First-principles data

A two-dimensional crystal of ordered Hf0.8Zr0.2Se2 (C2/m) (1L nanosheet) was studied in rev-vdW-DF2, where its ΔHf equals -1.26 eV per atom.
Within MACE-MPA-0 (machine-learned potential), BiSi2TaO8 (I-4m2) is found to have a ΔHf of -2.53 eV per atom.
Fe3Co2Ni3 (Pm) was studied in PBE (remark: doubtful: it includes the strain energy of another functional's geometry), where its ΔHf equals 0.02 eV per atom.
Within WC, spinel CdAl2S4 (remark: doubtful: it includes the strain energy of another functional's geometry) is found to have a ΔHf of -1.05 eV per atom.